{"formula": "cubic Ni₄PdCr", "sg": "F4̄3m", "xc": "HSEsol", "remark": "not the ground state", "magnetic moment [μB/atom]": 1.18}
{"formula": "hexagonal Pt₂Ir₃Gd", "sg": "P6/mmm", "xc": "TM", "magnetic moment [μB/atom]": 1.15}
{"formula": "MgMn2Hg2Te5", "sg": "Imm2", "case": "on the lattice of MgCd2Hg2Te5", "xc": "HSE06", "magnetic moment [μB/atom]": 1.00}
{"formula": "L12 Fe₃Ge", "xc": "r²SCAN+SOC", "magnetic moment [μB/atom]": 1.96, "measured": "saturation moment per atom = 1.65 μB (cubic)"}
{"formula": "orthorhombic Sn₃VO₈", "sg": "Immm", "xc": "HSEsol", "magnetic moment [μB/atom]": 0.08}
{"formula": "cubic CrBa₂SbO₆", "sg": "Fm3̄m", "xc": "r2SCAN", "magnetic moment [μB/atom]": 0.30}
{"formula": "tetragonal ScFe₂CrN", "sg": "P4/mmm", "xc": "r2SCAN", "magnetic moment [μB/atom]": 0.35}
{"formula": "spinel MgV2O4", "sg": "Fd-3m", "case": "+1.6% uniaxial strain along [001], other dimensions held", "xc": "MS-B86bl", "remark": "not the ground state", "magnetic moment [μB/atom]": 0.57}
{"formula": "L12 Pt₃Mn", "sg": "Pm3̄m", "case": "+1.6% biaxial strain parallel to (110), zero out-of-plane strain", "xc": "PBEsol", "magnetic moment [μB/atom]": 1.06, "measured": "unstrained Pt3Mn (Cu3Au type, Pm-3m): saturation moment per atom = 1.03 μB (77 K)"}
{"formula": "2H-vanadium ditelluride", "xc": "LDA", "magnetic moment [μB/atom]": 0.24}
{"formula": "trigonal Hg₃Mn₅S₈", "sg": "P3m1", "xc": "EV93", "remark": "not the ground state", "magnetic moment [μB/atom]": 1.56}
{"formula": "tetragonal Pt₂NiAl", "sg": "P4/mmm", "xc": "LAK", "magnetic moment [μB/atom]": 0.23}